r²SCAN gives Ac5As2O10Cl (space group C2/m) a calculated least direct gap of 3.94 eV and a calculated band gap with spin-orbit coupling of 3.83 eV.
r²SCAN+U gives CoCa₂SrF₈ (space group P2/m) a magnetic moment of 0.0 μB/atom.
r²SCAN gives Cu₄Ti₂Sc (space group I4/mmm) an interband ε2 (0.5 eV) of 24, an interband ε2 (0.75 eV) of 23, an interband ε2 (1 eV) of 35, an interband ε2 (1.25 eV) of 24, an interband ε2 (1.5 eV) of 25 and an interband ε2 (2 eV) of 23.
r²SCAN predicts that CoPt8 (space group I4/mmm) has a bulk modulus of 260 GPa.